Calculated properties

We ran DFT-HSE06 on an interstitial Fe atom (Feᵢ) in MgZnSe₂ [P4̄m2] (chemically ordered alloy) and found that its distance from the Fe atom to its nearest neighbour, Se (charge +1) is 2.40 Å.